Relaxed structures from a DFT study of 2,2,6,6-tetramethyl-3,5-heptanedione (enol) adsorbed on hydroxylated anatase TiO2(001), with 4.7 terminal OH per nm²

They can include metastable forms and reference structures, such as a clean host or a free molecule. Learned potentials proposed many of the starting structures, and made any amorphous part.

A slab (C11H44O158Ti72), relaxed in r2SCAN+rVV10 with the first 126 atoms held:
285
Lattice="16.0162 0 0 0 16.0162 0 0 0 36" pbc="T T F"
H 9.958 5.551 5
H 1.95 13.559 5
H 14.754 0.463 5.51
H 6.746 8.471 5.51
H 10.25 1.409 5.616
H 2.242 9.417 5.616
O 10.219 4.954 5.709
H 6.497 6.484 5.725
O 2.211 12.962 5.709
H 14.505 14.492 5.725
H 12.298 1.502 5.768
O 13.131 2.053 5.821
H 9.249 3.735 5.76
O 5.84 5.739 5.788
O 7.384 7.803 5.818
H 4.29 9.51 5.768
O 5.123 10.061 5.821
H 1.241 11.743 5.76
O 13.848 13.747 5.788
O 15.392 15.811 5.818
O 10.915 0.749 5.883
O 8.667 2.93 5.881
O 2.907 8.757 5.883
O 0.658 10.938 5.881
O 6.492 1.167 6.598
O 1.571 1.506 6.622
O 3.839 3.863 6.621
O 14.852 4.218 6.598
O 1.2 6.479 6.627
O 14.5 9.176 6.598
O 9.579 9.515 6.622
O 11.848 11.871 6.621
O 6.844 12.226 6.598
O 9.208 14.487 6.627
O 12.167 6.858 6.658
O 4.159 14.866 6.658
Ti 13.693 2.987 7.22
Ti 5.073 5.052 7.205
Ti 11.011 5.653 7.233
Ti 5.685 10.995 7.22
Ti 13.081 13.06 7.205
Ti 3.003 13.661 7.233
Ti 0.365 0.361 7.269
Ti 7.715 2.343 7.252
Ti 2.356 7.69 7.28
Ti 8.373 8.369 7.269
Ti 15.723 10.351 7.252
Ti 10.364 15.698 7.28
Ti 5.368 0.027 7.417
Ti 2.706 2.705 7.414
Ti 0.011 5.345 7.405
Ti 13.376 8.035 7.417
Ti 10.714 10.713 7.414
Ti 8.019 13.353 7.405
O 12.133 4.129 7.643
O 9.47 6.822 7.65
O 4.125 12.137 7.643
O 1.462 14.83 7.65
O 6.531 3.824 7.693
O 3.888 6.589 7.657
O 14.539 11.832 7.693
O 11.896 14.597 7.657
O 9.057 1.023 7.778
O 4.028 1.355 7.785
O 14.994 1.624 7.752
O 1.326 3.99 7.78
O 14.694 6.686 7.775
O 1.049 9.031 7.778
O 12.036 9.363 7.785
O 6.986 9.632 7.752
O 9.335 11.998 7.78
O 6.686 14.694 7.775
O 0.06 0.046 9.237
O 10.711 0.019 9.233
O 8.052 2.701 9.218
O 13.377 2.707 9.204
O 5.367 5.364 9.187
O 10.733 5.395 9.197
O 2.703 8.027 9.233
O 8.069 8.054 9.237
O 0.044 10.709 9.218
O 5.369 10.715 9.204
O 2.725 13.403 9.197
O 13.375 13.373 9.187
O 5.392 0.047 9.333
O 2.711 2.708 9.337
O 0.035 5.372 9.328
O 13.4 8.055 9.333
O 10.719 10.716 9.337
O 8.043 13.38 9.328
Ti 6.707 4.029 9.633
Ti 12.032 4.013 9.639
Ti 4.057 6.707 9.639
Ti 9.362 6.693 9.65
Ti 4.024 12.021 9.639
Ti 14.715 12.037 9.633
Ti 1.354 14.701 9.65
Ti 12.065 14.715 9.639
Ti 4.034 1.363 9.728
Ti 9.363 1.35 9.663
Ti 14.718 1.375 9.658
Ti 1.37 4.038 9.727
Ti 14.708 6.693 9.728
Ti 1.355 9.358 9.663
Ti 6.71 9.383 9.658
Ti 12.042 9.371 9.728
Ti 9.378 12.046 9.727
Ti 6.7 14.701 9.728
O 2.705 0.021 10.096
O 8.034 0.018 10.125
O 13.389 0.027 10.058
O 0.03 2.708 10.119
O 5.373 2.7 10.103
O 10.705 2.7 10.059
O 2.707 5.369 10.093
O 8.041 5.367 10.06
O 13.372 5.361 10.093
O 0.026 8.026 10.125
O 5.381 8.035 10.058
O 10.713 8.029 10.096
O 2.697 10.708 10.059
O 8.038 10.716 10.119
O 13.381 10.708 10.103
O 0.033 13.375 10.06
O 5.364 13.369 10.093
O 10.715 13.377 10.093
O 12.054 4.017 11.603
O 9.361 6.697 11.636
O 4.04 12.03 11.606
O 1.355 14.705 11.636
O 4.04 1.359 11.687
O 9.381 1.371 11.693
O 14.704 1.356 11.658
O 1.364 4.03 11.671
O 6.717 4.031 11.68
O 4.047 6.704 11.671
O 14.703 6.699 11.7
O 1.368 9.384 11.693
O 6.698 9.363 11.656
O 12.049 9.365 11.689
O 9.372 12.037 11.671
O 14.718 12.05 11.68
O 6.701 14.701 11.699
O 12.065 14.704 11.671
Ti 2.693 0.013 12.028
Ti 0.018 2.687 12.04
Ti 13.369 5.357 12.033
Ti 10.695 8.022 12.028
Ti 8.029 10.69 12.042
Ti 5.365 13.361 12.031
Ti 13.366 0.017 12.102
Ti 8.057 0.056 12.126
Ti 5.387 2.711 12.128
Ti 10.726 2.705 12.078
Ti 2.712 5.368 12.097
Ti 8.028 5.351 12.098
Ti 5.358 8.026 12.103
Ti 0.05 8.063 12.125
Ti 2.718 10.711 12.08
Ti 13.393 10.72 12.127
Ti 0.023 13.36 12.094
Ti 10.717 13.375 12.097
O 1.375 1.371 12.425
O 14.704 4.022 12.436
O 12.025 6.682 12.425
O 9.38 9.374 12.434
O 6.695 12.024 12.436
O 4.029 14.697 12.421
O 12.056 1.351 12.534
O 9.394 4.048 12.507
O 4.055 4.051 12.544
O 1.364 6.704 12.529
O 6.723 6.713 12.537
O 4.039 9.371 12.53
O 1.383 12.069 12.507
O 12.057 12.053 12.541
O 9.375 14.714 12.531
O 14.749 14.738 12.549
O 6.712 1.359 12.578
O 14.723 9.373 12.574
O 2.684 0.009 13.973
O 0.018 2.678 13.993
O 11.012 3.001 13.963
O 2.403 5.082 13.994
O 13.324 5.315 13.982
O 10.684 8.008 13.973
O 8.03 10.687 13.996
O 2.98 11.004 13.978
O 10.411 13.089 13.992
O 5.319 13.323 13.98
O 13.467 0.108 14.105
O 5.185 2.535 14.071
O 8.172 5.46 14.081
O 15.958 7.904 14.115
O 5.471 8.146 14.08
O 13.204 10.556 14.074
O 0.151 13.468 14.093
O 7.945 15.909 14.117
Ti 1.367 1.358 14.34
Ti 12.026 6.694 14.345
Ti 4.036 14.704 14.343
Ti 14.685 4.009 14.355
Ti 9.372 9.358 14.357
Ti 6.683 12.014 14.356
Ti 12.333 1.677 14.511
Ti 3.698 3.71 14.518
Ti 9.697 4.341 14.476
Ti 1.03 6.361 14.483
Ti 6.984 7.001 14.507
Ti 4.326 9.689 14.514
Ti 11.702 11.717 14.515
Ti 1.698 12.367 14.472
Ti 9.038 14.37 14.483
Ti 15 15.011 14.51
Ti 6.392 1.062 14.561
Ti 14.408 9.075 14.551
O 0.184 0.15 15.097
O 15.828 5.205 15.121
O 10.85 5.535 15.134
O 13.212 7.84 15.096
O 8.191 8.163 15.109
O 7.824 13.212 15.12
O 2.835 13.574 15.14
O 5.197 15.844 15.129
O 2.514 2.483 15.151
O 13.566 2.822 15.16
O 10.53 10.492 15.151
O 5.554 10.84 15.161
O 11.332 1.139 15.886
O 9.199 3.243 15.87
O 4.288 4.625 15.91
O 2.075 6.908 15.905
O 3.364 9.127 15.897
O 1.135 11.34 15.897
O 12.276 12.64 15.918
O 10.09 14.916 15.902
H 10.823 0.278 15.959
O 7.068 1.808 16.002
H 7.85 2.424 16.03
H 5.093 5.226 15.999
O 6.268 6.207 15.975
H 2.828 8.283 15.965
O 15.066 9.806 16.013
H 13.075 13.234 16.011
O 14.303 14.208 16.033
H 9.869 2.552 16.053
H 15.811 10.462 16.053
H 2.743 6.248 16.163
H 1.803 10.682 16.165
H 10.752 14.251 16.162
H 6.976 6.033 16.66
H 14.921 13.908 16.709
H 9.555 7.093 16.95
O 10.403 7.606 17.148
H 12.274 9.188 17.142
H 13.238 6.815 17.261
O 8.426 6.088 17.405
H 6.91 3.948 17.688
C 12.272 9.216 18.229
C 13.223 6.89 18.347
C 10.788 7.213 18.346
H 9.145 3.036 18.541
C 8.847 5.74 18.543
H 6.095 5.246 18.577
H 13.228 9.624 18.558
H 11.476 9.89 18.55
C 6.745 4.375 18.677
H 14.182 7.307 18.663
H 13.12 5.89 18.773
C 12.087 7.816 18.828
C 10.055 6.286 19.054
H 6.212 3.63 19.271
C 8.058 4.731 19.37
C 8.917 3.464 19.518
H 9.857 3.669 20.032
H 10.4 5.983 20.028
H 8.365 2.721 20.097
C 12.13 7.903 20.356
H 7.187 6.25 20.671
H 13.054 8.4 20.654
H 11.29 8.479 20.747
C 7.758 5.323 20.755
H 12.126 6.918 20.826
H 7.162 4.609 21.328
H 8.666 5.532 21.32

A slab (C11H44O158Ti72), relaxed in r2SCAN+rVV10 with the first 126 atoms held:
285
Lattice="16.0162 0 0 0 16.0162 0 0 0 36" pbc="T T F"
H 9.958 5.551 5
H 1.95 13.559 5
H 14.754 0.463 5.51
H 6.746 8.471 5.51
H 10.25 1.409 5.616
H 2.242 9.417 5.616
O 10.219 4.954 5.709
H 6.497 6.484 5.725
O 2.211 12.962 5.709
H 14.505 14.492 5.725
H 12.298 1.502 5.768
O 13.131 2.053 5.821
H 9.249 3.735 5.76
O 5.84 5.739 5.788
O 7.384 7.803 5.818
H 4.29 9.51 5.768
O 5.123 10.061 5.821
H 1.241 11.743 5.76
O 13.848 13.747 5.788
O 15.392 15.811 5.818
O 10.915 0.749 5.883
O 8.667 2.93 5.881
O 2.907 8.757 5.883
O 0.658 10.938 5.881
O 6.492 1.167 6.598
O 1.571 1.506 6.622
O 3.839 3.863 6.621
O 14.852 4.218 6.598
O 1.2 6.479 6.627
O 14.5 9.176 6.598
O 9.579 9.515 6.622
O 11.848 11.871 6.621
O 6.844 12.226 6.598
O 9.208 14.487 6.627
O 12.167 6.858 6.658
O 4.159 14.866 6.658
Ti 13.693 2.987 7.22
Ti 5.073 5.052 7.205
Ti 11.011 5.653 7.233
Ti 5.685 10.995 7.22
Ti 13.081 13.06 7.205
Ti 3.003 13.661 7.233
Ti 0.365 0.361 7.269
Ti 7.715 2.343 7.252
Ti 2.356 7.69 7.28
Ti 8.373 8.369 7.269
Ti 15.723 10.351 7.252
Ti 10.364 15.698 7.28
Ti 5.368 0.027 7.417
Ti 2.706 2.705 7.414
Ti 0.011 5.345 7.405
Ti 13.376 8.035 7.417
Ti 10.714 10.713 7.414
Ti 8.019 13.353 7.405
O 12.133 4.129 7.643
O 9.47 6.822 7.65
O 4.125 12.137 7.643
O 1.462 14.83 7.65
O 6.531 3.824 7.693
O 3.888 6.589 7.657
O 14.539 11.832 7.693
O 11.896 14.597 7.657
O 9.057 1.023 7.778
O 4.028 1.355 7.785
O 14.994 1.624 7.752
O 1.326 3.99 7.78
O 14.694 6.686 7.775
O 1.049 9.031 7.778
O 12.036 9.363 7.785
O 6.986 9.632 7.752
O 9.335 11.998 7.78
O 6.686 14.694 7.775
O 0.06 0.046 9.237
O 10.711 0.019 9.233
O 8.052 2.701 9.218
O 13.377 2.707 9.204
O 5.367 5.364 9.187
O 10.733 5.395 9.197
O 2.703 8.027 9.233
O 8.069 8.054 9.237
O 0.044 10.709 9.218
O 5.369 10.715 9.204
O 2.725 13.403 9.197
O 13.375 13.373 9.187
O 5.392 0.047 9.333
O 2.711 2.708 9.337
O 0.035 5.372 9.328
O 13.4 8.055 9.333
O 10.719 10.716 9.337
O 8.043 13.38 9.328
Ti 6.707 4.029 9.633
Ti 12.032 4.013 9.639
Ti 4.057 6.707 9.639
Ti 9.362 6.693 9.65
Ti 4.024 12.021 9.639
Ti 14.715 12.037 9.633
Ti 1.354 14.701 9.65
Ti 12.065 14.715 9.639
Ti 4.034 1.363 9.728
Ti 9.363 1.35 9.663
Ti 14.718 1.375 9.658
Ti 1.37 4.038 9.727
Ti 14.708 6.693 9.728
Ti 1.355 9.358 9.663
Ti 6.71 9.383 9.658
Ti 12.042 9.371 9.728
Ti 9.378 12.046 9.727
Ti 6.7 14.701 9.728
O 2.705 0.021 10.096
O 8.034 0.018 10.125
O 13.389 0.027 10.058
O 0.03 2.708 10.119
O 5.373 2.7 10.103
O 10.705 2.7 10.059
O 2.707 5.369 10.093
O 8.041 5.367 10.06
O 13.372 5.361 10.093
O 0.026 8.026 10.125
O 5.381 8.035 10.058
O 10.713 8.029 10.096
O 2.697 10.708 10.059
O 8.038 10.716 10.119
O 13.381 10.708 10.103
O 0.033 13.375 10.06
O 5.364 13.369 10.093
O 10.715 13.377 10.093
O 12.062 4.009 11.607
O 9.347 6.715 11.642
O 4.055 12.017 11.615
O 1.352 14.713 11.634
O 4.037 1.361 11.688
O 9.373 1.384 11.69
O 14.705 1.356 11.659
O 1.363 4.029 11.668
O 6.728 4.012 11.669
O 4.041 6.697 11.657
O 14.706 6.691 11.701
O 1.357 9.391 11.687
O 6.704 9.357 11.668
O 12.035 9.38 11.697
O 9.38 12.03 11.678
O 14.743 12.036 11.67
O 6.702 14.696 11.702
O 12.063 14.717 11.664
Ti 2.696 0.01 12.027
Ti 0.015 2.69 12.039
Ti 13.357 5.366 12.032
Ti 5.381 13.344 12.038
Ti 13.369 0.017 12.103
Ti 8.053 0.065 12.118
Ti 5.385 2.713 12.125
Ti 10.732 2.7 12.079
Ti 8.034 5.341 12.081
Ti 2.707 5.368 12.093
Ti 5.351 8.016 12.091
Ti 0.051 8.059 12.12
Ti 10.659 8.062 12.053
Ti 2.71 10.71 12.074
Ti 8.051 10.669 12.061
Ti 13.409 10.715 12.116
Ti 0.024 13.362 12.089
Ti 10.725 13.38 12.083
O 1.379 1.373 12.421
O 14.703 4.028 12.432
O 12.009 6.698 12.424
O 4.034 14.684 12.42
O 12.062 1.353 12.544
O 4.059 4.057 12.544
O 9.43 4.073 12.481
O 1.37 6.705 12.529
O 6.71 6.686 12.493
O 4.03 9.357 12.496
O 9.371 9.387 12.509
O 6.715 12.016 12.475
O 1.399 12.095 12.493
O 12.089 12.071 12.492
O 9.369 14.725 12.492
O 14.746 14.736 12.548
O 6.692 1.353 12.57
O 14.713 9.341 12.553
O 2.689 0.004 13.972
O 0.019 2.683 13.992
O 10.965 2.961 13.986
O 2.383 5.063 13.985
O 13.303 5.309 13.978
O 10.68 8.037 14.012
O 2.89 10.922 13.981
O 10.504 13.181 13.978
O 5.33 13.319 13.998
O 13.469 0.099 14.112
O 5.197 2.554 14.078
O 8.079 5.344 14.069
O 15.983 7.924 14.117
O 5.351 8.006 14.077
O 13.324 10.646 14.064
O 8.056 10.7 14.055
O 0.144 13.462 14.094
O 7.993 15.973 14.112
Ti 1.369 1.362 14.331
Ti 14.679 4.013 14.346
Ti 12.02 6.706 14.323
Ti 4.038 14.701 14.332
Ti 6.685 12.011 14.381
Ti 9.087 14.43 14.446
Ti 12.331 1.668 14.528
Ti 3.691 3.712 14.513
Ti 9.685 4.338 14.459
Ti 1.03 6.358 14.483
Ti 6.898 6.893 14.46
Ti 9.365 9.386 14.505
Ti 4.253 9.607 14.484
Ti 11.808 11.806 14.467
Ti 1.684 12.359 14.468
Ti 15.005 15.016 14.513
Ti 6.399 1.077 14.558
Ti 14.432 9.085 14.55
O 8.119 8.03 14.885
O 10.689 10.546 15.005
O 5.49 10.764 14.996
O 7.868 13.281 15.015
O 0.196 0.155 15.089
O 2.521 2.476 15.149
O 15.809 5.215 15.112
O 10.807 5.563 15.107
O 13.226 7.852 15.06
O 2.846 13.55 15.121
O 5.214 15.843 15.108
O 13.56 2.825 15.154
O 11.388 1.117 15.929
O 9.146 3.325 15.911
O 4.245 4.652 15.907
O 2.077 6.868 15.909
O 3.348 9.116 15.947
O 1.108 11.376 15.923
O 12.312 12.699 15.936
O 10.1 14.924 15.931
H 10.849 0.272 15.998
O 7.056 1.806 16.019
H 5.066 5.222 16.034
H 2.81 8.281 16.026
O 15.064 9.786 16.043
H 7.812 2.452 16.059
O 6.29 6.136 16.065
H 2.759 6.209 16.139
H 15.782 10.468 16.089
H 13.104 13.293 16.052
O 14.36 14.233 16.068
H 10.784 14.262 16.145
H 9.819 2.671 16.176
H 1.765 10.707 16.188
H 11.428 8.528 16.508
H 7.649 10.561 16.618
H 6.935 5.782 16.685
O 8.921 9.675 16.656
H 15.009 13.863 16.677
H 6.439 14.139 16.795
O 7.13 11.386 16.898
H 10.191 7.544 17.319
C 11.04 8.211 17.475
H 12.226 10.719 17.496
H 5.294 12.958 17.461
C 9.509 10.177 17.673
C 6.051 13.703 17.715
C 7.831 11.938 17.868
H 11.833 7.655 17.978
H 8.687 14.563 17.985
C 10.665 9.428 18.311
C 9.018 11.361 18.268
H 5.567 14.5 18.281
C 11.886 10.348 18.462
C 7.175 13.104 18.564
H 12.7 9.78 18.916
C 8.207 14.19 18.891
H 11.677 11.207 19.101
H 9.541 11.779 19.112
H 7.698 15.024 19.377
H 9.303 8.327 19.621
H 8.98 13.831 19.572
C 10.186 8.964 19.701
H 5.846 11.755 19.657
C 6.574 12.54 19.869
H 10.984 8.385 20.171
H 9.947 9.806 20.352
H 6.064 13.347 20.399
H 7.348 12.132 20.52

A slab (C11H44O158Ti72), relaxed in r2SCAN+rVV10 with the first 126 atoms held:
285
Lattice="16.0162 0 0 0 16.0162 0 0 0 36" pbc="T T F"
H 9.958 5.551 5
H 1.95 13.559 5
H 14.754 0.463 5.51
H 6.746 8.471 5.51
H 10.25 1.409 5.616
H 2.242 9.417 5.616
O 10.219 4.954 5.709
H 6.497 6.484 5.725
O 2.211 12.962 5.709
H 14.505 14.492 5.725
H 12.298 1.502 5.768
O 13.131 2.053 5.821
H 9.249 3.735 5.76
O 5.84 5.739 5.788
O 7.384 7.803 5.818
H 4.29 9.51 5.768
O 5.123 10.061 5.821
H 1.241 11.743 5.76
O 13.848 13.747 5.788
O 15.392 15.811 5.818
O 10.915 0.749 5.883
O 8.667 2.93 5.881
O 2.907 8.757 5.883
O 0.658 10.938 5.881
O 6.492 1.167 6.598
O 1.571 1.506 6.622
O 3.839 3.863 6.621
O 14.852 4.218 6.598
O 1.2 6.479 6.627
O 14.5 9.176 6.598
O 9.579 9.515 6.622
O 11.848 11.871 6.621
O 6.844 12.226 6.598
O 9.208 14.487 6.627
O 12.167 6.858 6.658
O 4.159 14.866 6.658
Ti 13.693 2.987 7.22
Ti 5.073 5.052 7.205
Ti 11.011 5.653 7.233
Ti 5.685 10.995 7.22
Ti 13.081 13.06 7.205
Ti 3.003 13.661 7.233
Ti 0.365 0.361 7.269
Ti 7.715 2.343 7.252
Ti 2.356 7.69 7.28
Ti 8.373 8.369 7.269
Ti 15.723 10.351 7.252
Ti 10.364 15.698 7.28
Ti 5.368 0.027 7.417
Ti 2.706 2.705 7.414
Ti 0.011 5.345 7.405
Ti 13.376 8.035 7.417
Ti 10.714 10.713 7.414
Ti 8.019 13.353 7.405
O 12.133 4.129 7.643
O 9.47 6.822 7.65
O 4.125 12.137 7.643
O 1.462 14.83 7.65
O 6.531 3.824 7.693
O 3.888 6.589 7.657
O 14.539 11.832 7.693
O 11.896 14.597 7.657
O 9.057 1.023 7.778
O 4.028 1.355 7.785
O 14.994 1.624 7.752
O 1.326 3.99 7.78
O 14.694 6.686 7.775
O 1.049 9.031 7.778
O 12.036 9.363 7.785
O 6.986 9.632 7.752
O 9.335 11.998 7.78
O 6.686 14.694 7.775
O 0.06 0.046 9.237
O 10.711 0.019 9.233
O 8.052 2.701 9.218
O 13.377 2.707 9.204
O 5.367 5.364 9.187
O 10.733 5.395 9.197
O 2.703 8.027 9.233
O 8.069 8.054 9.237
O 0.044 10.709 9.218
O 5.369 10.715 9.204
O 2.725 13.403 9.197
O 13.375 13.373 9.187
O 5.392 0.047 9.333
O 2.711 2.708 9.337
O 0.035 5.372 9.328
O 13.4 8.055 9.333
O 10.719 10.716 9.337
O 8.043 13.38 9.328
Ti 6.707 4.029 9.633
Ti 12.032 4.013 9.639
Ti 4.057 6.707 9.639
Ti 9.362 6.693 9.65
Ti 4.024 12.021 9.639
Ti 14.715 12.037 9.633
Ti 1.354 14.701 9.65
Ti 12.065 14.715 9.639
Ti 4.034 1.363 9.728
Ti 9.363 1.35 9.663
Ti 14.718 1.375 9.658
Ti 1.37 4.038 9.727
Ti 14.708 6.693 9.728
Ti 1.355 9.358 9.663
Ti 6.71 9.383 9.658
Ti 12.042 9.371 9.728
Ti 9.378 12.046 9.727
Ti 6.7 14.701 9.728
O 2.705 0.021 10.096
O 8.034 0.018 10.125
O 13.389 0.027 10.058
O 0.03 2.708 10.119
O 5.373 2.7 10.103
O 10.705 2.7 10.059
O 2.707 5.369 10.093
O 8.041 5.367 10.06
O 13.372 5.361 10.093
O 0.026 8.026 10.125
O 5.381 8.035 10.058
O 10.713 8.029 10.096
O 2.697 10.708 10.059
O 8.038 10.716 10.119
O 13.381 10.708 10.103
O 0.033 13.375 10.06
O 5.364 13.369 10.093
O 10.715 13.377 10.093
O 12.058 4.015 11.601
O 9.36 6.699 11.637
O 4.039 12.032 11.606
O 1.355 14.704 11.636
O 4.039 1.36 11.687
O 9.379 1.374 11.694
O 14.703 1.357 11.658
O 1.366 4.027 11.67
O 6.722 4.025 11.678
O 4.042 6.706 11.668
O 14.704 6.697 11.7
O 1.369 9.383 11.693
O 6.704 9.355 11.659
O 12.05 9.364 11.688
O 9.375 12.035 11.673
O 14.721 12.046 11.68
O 6.701 14.701 11.699
O 12.063 14.708 11.67
Ti 2.694 0.012 12.028
Ti 0.02 2.685 12.04
Ti 13.371 5.355 12.032
Ti 10.699 8.019 12.03
Ti 8.034 10.685 12.045
Ti 5.367 13.36 12.031
Ti 13.365 0.018 12.104
Ti 8.057 0.057 12.125
Ti 5.387 2.71 12.128
Ti 10.726 2.709 12.079
Ti 8.03 5.348 12.097
Ti 2.712 5.366 12.097
Ti 5.354 8.025 12.101
Ti 0.052 8.062 12.125
Ti 2.718 10.713 12.079
Ti 13.393 10.718 12.127
Ti 0.022 13.359 12.095
Ti 10.717 13.378 12.095
O 1.376 1.369 12.425
O 14.707 4.022 12.437
O 12.028 6.68 12.428
O 9.388 9.374 12.442
O 6.696 12.02 12.434
O 4.031 14.697 12.421
O 12.053 1.352 12.538
O 4.059 4.054 12.544
O 9.401 4.054 12.507
O 1.365 6.703 12.529
O 6.713 6.702 12.529
O 4.044 9.377 12.524
O 1.384 12.071 12.507
O 12.062 12.057 12.537
O 9.37 14.713 12.527
O 14.747 14.738 12.549
O 6.709 1.357 12.578
O 14.723 9.369 12.574
O 2.686 0.007 13.973
O 0.02 2.676 13.993
O 11.027 3.022 13.963
O 2.401 5.077 13.993
O 13.318 5.303 13.982
O 10.696 8.018 13.981
O 8.038 10.69 13.996
O 2.976 10.999 13.979
O 10.431 13.114 13.994
O 5.32 13.319 13.98
O 13.466 0.11 14.106
O 5.185 2.534 14.071
O 8.165 5.451 14.078
O 15.959 7.902 14.114
O 5.432 8.111 14.081
O 13.199 10.548 14.072
O 0.149 13.467 14.094
O 7.948 15.913 14.118
Ti 1.369 1.356 14.34
Ti 4.038 14.702 14.342
Ti 14.688 4.005 14.356
Ti 12.038 6.689 14.351
Ti 9.38 9.352 14.362
Ti 6.686 12.009 14.351
Ti 12.332 1.681 14.511
Ti 3.699 3.71 14.518
Ti 9.706 4.355 14.48
Ti 1.031 6.359 14.482
Ti 6.957 6.978 14.496
Ti 4.32 9.681 14.513
Ti 11.712 11.731 14.508
Ti 1.698 12.367 14.472
Ti 9.039 14.375 14.483
Ti 14.999 15.012 14.511
Ti 6.392 1.063 14.562
Ti 14.408 9.069 14.552
O 8.145 8.163 15.047
O 0.186 0.149 15.097
O 15.828 5.202 15.119
O 13.223 7.824 15.112
O 10.524 10.525 15.13
O 7.829 13.209 15.113
O 2.837 13.573 15.138
O 5.2 15.841 15.128
O 2.515 2.481 15.151
O 13.571 2.816 15.165
O 10.842 5.563 15.156
O 5.558 10.826 15.15
O 11.318 1.145 15.877
O 9.203 3.242 15.858
O 4.289 4.625 15.908
O 2.08 6.907 15.9
O 3.357 9.133 15.903
O 1.14 11.344 15.902
O 12.284 12.632 15.93
O 10.078 14.922 15.912
H 10.811 0.282 15.956
O 7.065 1.809 16.003
H 7.845 2.428 16.031
H 9.866 2.541 16.032
H 5.105 5.208 16.018
O 6.286 6.181 15.997
H 2.825 8.288 15.971
O 15.074 9.815 15.999
H 15.823 10.467 16.041
H 13.078 13.232 16.021
O 14.306 14.212 16.037
H 2.751 6.249 16.156
H 1.808 10.686 16.17
H 10.743 14.259 16.173
H 7.003 6.024 16.665
H 14.93 13.913 16.708
H 9.338 7.422 16.906
H 12.161 9.481 16.91
O 9.983 8.19 17.079
O 8.525 6.206 17.385
H 10.133 10.701 17.713
H 7.357 3.973 17.789
C 12.455 9.293 17.941
H 13.053 8.381 17.967
C 10.335 8.077 18.347
H 13.082 10.122 18.272
H 9.775 3.569 18.455
C 8.919 6.102 18.58
H 6.338 5.062 18.744
C 10.412 10.497 18.746
C 7.155 4.339 18.795
C 11.221 9.189 18.847
C 9.861 7.03 19.107
H 11.029 11.323 19.103
H 6.816 3.493 19.395
C 8.402 4.95 19.432
H 9.508 10.451 19.358
C 9.53 3.901 19.465
H 10.433 4.3 19.929
H 9.199 3.035 20.042
H 10.179 6.941 20.131
C 11.658 8.967 20.293
H 12.227 8.041 20.404
H 12.302 9.792 20.599
C 8.078 5.409 20.858
H 7.343 6.217 20.857
H 10.807 8.939 20.976
H 7.658 4.571 21.416
H 8.962 5.75 21.397
